First-principles data

Within DFT-r2SCAN, La3BiO7 in Cmcm is found to have a volume per atom of 16.0 Å³/atom.